First-principles data

| Compound | Symmetry | System | Theory | Remark | Result |
|---|---|---|---|---|---|
| Co2Al5 | #12 | - | LDA | - | DOS near EF (about ±0.2 eV) 0.408 states/eV per atom |
| BiSbSTe2 | R3m | sheet, 1 layer | r2SCAN+rVV10 | - | E_f -0.2 eV/atom |
| rock salt rubidium bromide | - | neutral Li interstitial, 32-atom cell | r2SCAN | doubtful: the moment doesn't fit the electron count, so bands are partly filled on this k-mesh | total spin magnetic moment of the cell 0.719 μB; largest on-site spin moment 0.004 μB |
| Li4CuCoO4 | #10 | - | PBE | - | cell parameter a 5.285 angstrom; lattice parameter b 2.812 angstrom; unit cell dimension c 6.676 angstrom |
| CoIrCl6 | - | nanosheet | PBE | - | ionization potential 6.3 eV |
| Hg2CdTe3 | #5 | neutral antisite Cd on the Hg sublattice, under -1.2% of biaxial strain in the (001) plane (on the ordered crystal's own axes), 24-atom cell | PBE | - | mean outward relaxation of the nearest neighbours around the defect -0.009 angstrom; maximum displacement of a host atom from its unrelaxed position 0.184 angstrom |
| ReRuB4 | #187 | neutral Re vacancy, 24-atom cell, from the pure elements | LDA | doubtful: it includes the strain energy of another functional's geometry | energy of formation 6.5 eV |
| diindium tritelluride (In2Te3) | #166 | nanosheet, 2 layers | PBE+D4 | - | energy of cleavage 0.5 J/m2 |
| NiFe | P-6m2 | (11-20) surface, 7.4 Å film | PBEsol | - | DOS near EF (about ±0.2 eV) 1.038 states/eV per atom; degree of spin polarisation around EF -73.59 %; largest on-site spin moment 2.916 μB |
| Na2LiCo3O6 | #12 | - | PBE | doubtful | directionally averaged hole effective mass (harmonic mean) 4.481 mₑ |
| W7Mo | #115 | neutral antisite W on the Mo sublattice, 32-atom cell | LDA | - | DOS near EF (about ±0.4 eV) 0.470 states/eV per atom |
| shandite-type Co3Sn2S2 | - | neutral antisite Sn on the Co sublattice, 28-atom cell | PBEsol | - | maximum displacement of a host atom from its unrelaxed position 0.349 angstrom |
| Ge5Si2C | #156 | (11-20)-oriented surface, 7.5 Å film | PBE | doubtful: it includes the strain energy of another functional's geometry | E_surf 0.4 J/m2 |
| Ga3AsN2 | #36 | - | r2SCAN | - | E_f -0.4 eV/atom |
| W3MoSe8 | #25 | neutral W vacancy (site 1 of 3), 24-atom cell | PBE+D3(BJ) | doubtful: the moment doesn't fit the electron count, so bands are partly filled on this k-mesh | total spin magnetic moment of the cell 0.750 μB; largest on-site spin moment 0.106 μB |
| yttrium niobate (YNbO4) | #13 | neutral H interstitial, 24-atom cell | PBEsol | - | total spin magnetic moment of the cell 0.994 μB; largest on-site spin moment 0.501 μB |